- monoclinic Bi2Te2O5(TeO3)2, O self-interstitial, optimal growth conditions for forming the defect: r2SCAN with HSE06 band edges (remark: further charges may be stable) formation energy at the VBM for charge state 0 1.60 eV, formation energy at the VBM for charge state -1 3.67 eV, formation energy at the VBM for charge state -2 5.03 eV
- Cd4TeSeS2 [I-42m], In on Cd's site, in the growth that favours it most: r2SCAN+rVV10 with HSE06 band edges formation energy at the VBM for charge state +1 -1.17 eV, formation energy at the VBM for charge state 0 0.41 eV, formation energy at the VBM for charge state -1 2.66 eV